DFT results

Formula; Symmetry; System; Functional; Calculated minimum direct band gap [eV]
tetragonal Ga2CO; No. 122; in the Al2CO lattice; hybrid DFT (HSE06); 3.252